Computed values

Formula	Theory	Remark	per-path rate constant for hopping in the direction with the second-lowest barrier at 25 °C [s⁻¹]	per-path rate constant for hopping in the direction with the second-lowest barrier at 100 °C [s⁻¹]	per-path rate constant for hopping in the direction with the second-lowest barrier at 250 °C [s⁻¹]	per-path rate constant for hopping in the direction with the second-lowest barrier at 400 °C [s⁻¹]
a single Ag adatom on bare AlN(10-10)	transition-state theory on PBEsol with r2SCAN+rVV10's prefactor	the same calculation in r2SCAN+rVV10 missed its lab check on barriers	790	69000	1.1e+07	1.9e+08
Mo adatom on W(211)	transition-state theory on PBEsol	the same calculation in r2SCAN+rVV10 missed its lab check on barriers	1e-36	5.2e-27	6.2e-16	8.5e-10